[r2SCAN] amorphous form of InGaZnO4, H atom (neighbours Ga at 1.67 Å (which has 4 O), In at 2.23 Å (5 O); nearest O at 2.58 and 2.61 Å) at an O vacancy holding one H (charge +1; as H on metal; the missing O was bonded to 1 In, 1 Ga and 1 Zn; nearest metals Ga at 2.0 Å, In at 2.3 Å, Zn at 2.5 Å, Ga at 2.8 Å and Ga at 3.2 Å) (remark: such values missed their lab check, which had only other elements; a learned potential made the glass): C_Q (e²qQ/h) of ²H = 0.056 MHz, EFG tensor asymmetry = 0.13